Calculated properties

## fluorite calcium difluoride, yttrium-vacancy pair (Y_Ca–V_F), in its lowest form at each charge
HSE results
remark: the supercell may bias an open shell's anisotropy; not checked against measurements
principal value of the isotropic elastic dipole tensor, P, for q = +1 and EF = E_VBM (positive = expansive): 0.0 eV